DFT results

formula; case; functional; remark; core-level C 1s binding-energy shift (relative to C bonded to 3 H and C in gaseous SiH2(NEt2)2) [eV]
SiO2(101) (α-cristobalite, single SiOH: 4.9 nm⁻²); "C atom (in C4H12NOSi; bonded to 3 H and C; one of 2 alike) of the adsorbed product of the step O-SiH2(NEt2)* + N2O → O-SiH(NEt2)(OH)* + N2 (earlier: SiH2(NEt2)2 binds at O-H and loses NEt2 as HNEt2), coverage 0.61 per nm²"; PBEsol ΔSCF on r²SCAN+rVV10 geometries; "not checked against measurements; the product may have lower forms"; 0.03